Crystal; Symmetry; Functional; Strongest infrared line [cm-1]; Strongest infrared line's intensity [km/mol]; Total infrared intensity [km/mol]; Highest polar longitudinal frequency [cm-1]
AgScCr2O8·2H2O; #2; DFT-r2SCAN; 3464; 6327; 20859; 3527
BaLaCuTe3; #63; r²SCAN+rVV10 and r²SCAN; 120; 338; 973; 180